According to MACE-MPA-0 (machine-learned potential), ReMoSbS2 (space group Pm) has a transverse elastic wave velocity in the polycrystal of 2.443 km s⁻¹ and a Θ_D (elastic) of 303.3 K. According to DFT-PBEsol, a (110)-oriented NbC surface (space group F-43m) (5.1 Å thick) has a mean density of states in a window of roughly ±0.2 eV centred on E_F of 0.568 states/eV per atom. At the r2SCAN+rVV10 level, MgSn2O3 (space group C2/m) shows a calculated band gap E_g of 0.78 eV. According to DFT (r2SCAN), Nb substituting for Hf in FeB-type HfSi (space group Pnma) (6.25% Nb) has a mean density of states in a window of roughly ±0.4 eV centred on E_F of 0.267 states/eV per atom.